## M-phase (P21/c) Hf0.5Zr0.5O2 (-101) film with 8 layers of metal ions and vacuum on both sides, alternating Hf and Zr planes, 3 NH3 adsorbed per 35 Å² cell on each surface
LDA on r2SCAN+rVV10 geometries results
remark: not checked against measurements
surface energy per unit area (mean of both faces, relative to the crystal and free NH3 at 0 K): 0.01 J m-2
relative energy (references: bulk monoclinic P21/c and free NH3, 0 K): 4.2 meV per cation
E_ads per NH3 on the clean slab (negative if exothermic): -1.139 eV

## Pca2_1 HfO2 (010) slab in vacuum (6 cation layers), polar axis along [001], (2×1) surface cell, no adsorbates
PBEsol on r2SCAN+rVV10 geometries results
remark: not checked against measurements
surface energy per unit area (mean of both faces): 1.77 J m-2
relative energy with the bulk monoclinic (P21/c) phase set to zero: 544.6 meV per cation
parent bulk phase energy with the monoclinic (P21/c) bulk set to zero: 60.0 meV per cation
magnitude of the vacuum-level step across the film: 0.03 eV

## isolated slab with 6 metal-atom layers built from bulk antipolar Pbca ZrO2 in the (100) orientation, (a, b, c) = (10.1, 5.3, 5.1) Å for indexing, bare slab in a (2 × 1) simulation cell
PBEsol on r2SCAN+rVV10 geometries results
remark: not checked against measurements
surface energy per unit area (mean of both faces): 1.65 J m-2
relative energy with the bulk monoclinic (P21/c) phase set to zero: 498.9 meV per cation
parent bulk phase energy with the monoclinic (P21/c) bulk set to zero: 41.0 meV per cation
magnitude of the vacuum-level step across the film: 0.00 eV